Simulation summary

| Formula | Space group | Theory | Lowest q = 0 optical phonon frequency ν_opt (minus sign if imaginary) [1/cm] | Mean high-frequency relative permittivity | Mean long-wavelength refractive index |
|---|---|---|---|---|---|
| Sr2HfSnO6 | No. 12 | r2SCAN meta-GGA | 66.66 | 3.931 | 1.983 |